Simulation summary

Calculations on orthorhombic Ca4MgTe3S2 (space group Imm2) with PBEsol+D3 (remark: doubtful: it includes the strain energy of another functional's geometry) yield an energy of mixing from Ca4MgS5 and Ca4MgTe5 in the Immm structure of 59.57 meV/atom.